{"compound": "CaB2GeO6", "space_group": "R-3", "system": "Cr substituting for Ge, 1 in 4", "method": "DFT-r2SCAN", "substitution energy [eV]": -0.4}
{"compound": "rhombohedral Sc4PtPd2Zn", "space_group": "R-3m", "system": "point defect Lu_Sc (14-fold site), 1 in every 16 substituted", "method": "r2SCAN+SOC", "remark": "doubtful: it includes the strain energy of another functional's geometry", "substitution energy [eV]": 0.0}
{"compound": "cubic ZrRuNiIn", "space_group": "F-43m", "system": "point defect Hf_Zr, 1 in every 8 substituted", "method": "DFT-r2SCAN", "substitution energy [eV]": -0.1}
{"compound": "trigonal Ba3ScSn2O9", "space_group": "P-3m1", "system": "point defect Ge_Sn, 1 in every 6 substituted", "method": "DFT-r2SCAN", "substitution energy [eV]": 0.4}
{"compound": "hexagonal Sc3GaO", "space_group": "P63/mmc", "system": "point defect In_Ga, 1 in every 6 substituted", "method": "PET-OMAD-S (machine-learned potential)", "substitution energy [eV]": 0.1}
{"compound": "MoSi2-type Cr2Al", "system": "point defect Cd_Al, 1 in every 9 substituted", "method": "vdW-DF3-opt2", "substitution energy [eV]": 2.0}
{"compound": "Ti5Ga2Sn", "space_group": "Fmmm", "system": "Sb substituting for Sn, 1 in 4", "method": "DFT-PBEsol", "substitution energy [eV]": -0.6}
{"compound": "hexagonal CaRh6As4", "space_group": "P-6m2", "system": "point defect Sn_As (9-fold site), 1 in every 12 substituted", "method": "DFT-HSE06", "substitution energy [eV]": 0.6}
{"compound": "tetragonal ordered In0.75Al0.25P", "space_group": "I-42m", "system": "point defect Ga_In (site 1 of 2), 1 in every 12 substituted", "method": "DFT-r2SCAN", "substitution energy [eV]": -0.2}
{"compound": "Bi2Si3O9", "space_group": "P63/m", "system": "H substituting for O (next to 2 Si), 1 in 18", "method": "DFT-r2SCAN", "substitution energy [eV]": 7.1}
{"compound": "orthorhombic Mn3Ni", "space_group": "Fmmm", "system": "point defect Al_Ni, 1 in every 8 substituted", "method": "MACE-MPA-0 (machine-learned potential)", "substitution energy [eV]": -0.1}
{"compound": "Sc4Ru7Ge6", "space_group": "Im-3m", "system": "Ir substituting for Ru (6-fold site), 1 in 14", "method": "DFT-HSE06", "substitution energy [eV]": -0.9}
{"compound": "orthorhombic Ca5Sn3H", "space_group": "Fmmm", "system": "point defect Pb_Ca (4-fold site), 1 in every 20 substituted", "method": "DFT-PBEsol", "substitution energy [eV]": 0.8}
{"compound": "monoclinic aluminum orthoniobate", "system": "point defect Zr_Al, 1 in every 6 substituted", "method": "PET-OMat-S+D3(BJ) (machine-learned potential)", "substitution energy [eV]": -0.6}
{"compound": "trigonal dipotassium sulfite (K2SO3)", "space_group": "P-3m1", "system": "point defect N_O, 1 in every 18 substituted", "method": "DFT-HSE06", "remark": "doubtful: it includes the strain energy of another functional's geometry", "substitution energy [eV]": 4.5}
{"compound": "Ni2Ge", "space_group": "P63/mmc", "system": "As substituting for Ni (11-fold site), 1 in 24", "method": "PET-OMat-S (machine-learned potential)", "substitution energy [eV]": 2.4}